First-principles data

crystal  case  theory  remark  result
hydrogen-passivated silicon (001) 2×1 surface at −3.0% strain parallel to the surface  reaction Ge2H6(g) + H* → GeH3* + GeH4(g) (exchange with a surface group; the two bonds swap partners) at a surface Si atom, 2.22 nm² slab cell  r2SCAN+rVV10  not checked against measurements; a lower path may exist  E_a (relative to the adsorbed state) 2.78 eV; apparent barrier referenced to separated reactants 2.49 eV; reverse barrier from the adsorbed products 2.80 eV; overall energy barrier including desorption (largest rise from any state to a later one) 2.78 eV
gaseous GaOBr  name: bromooxogallium  ωB97X-D3(BJ)  -  Ga–O interatomic distance 1.642 angstrom; Ga–Br interatomic distance 2.211 angstrom; Br–Ga–O angle 180 degrees